DFT results

| formula | system | functional | remark | log₁₀ D_eff (cm² s⁻¹) at 100 °C, accounting for trapping in charge state -1, with the Fermi level at the conduction-band minimum | log₁₀ D_eff (cm² s⁻¹) at 200 °C, accounting for trapping in charge state -1, with the Fermi level at the conduction-band minimum | log₁₀ D_eff (cm² s⁻¹) at 300 °C, accounting for trapping in charge state -1, with the Fermi level at the conduction-band minimum | log₁₀ D_eff (cm² s⁻¹) at 400 °C, accounting for trapping in charge state -1, with the Fermi level at the conduction-band minimum |
|---|---|---|---|---|---|---|---|
| H interstitial defect in amorphous InGaZnO₄, cooling rate = 270 K/ps | 168-atom supercell, sample 8 | HISS + transition-state theory with r²SCAN prefactors | a learned potential made the glass; the activation energy is too high, to judge by measurements; the highest saddle's energy is only estimated | -17.7 | -14.1 | -11.8 | -10.3 |